When the Sc–Ta complex (Sc_Hf–Ta_Hf) in monoclinic HfO2 (space group P2_1/c, no. 14) (charge -1, spin 1/2, about C1 symmetry, nucleus: O with 3 Hf at 2.13 to 2.25 Å and 1 Ta at 2.18 Å, 2.18 Å from the atom with the most spin) is calculated with PBEsol on HSE06 geometries, the isotropic part of the ¹⁷O hyperfine tensor is 1.21 MHz, the A_dip(¹⁷O) (A∥ = A_iso + 2A_dip) is -4.25 MHz and the Voronoi spin population of the atom is 0.045 electrons.